DFT results

compound	space group	method	mean atomic volume [Å3/atom]
CaCu2O4	P-1	DFT-r2SCAN	13.3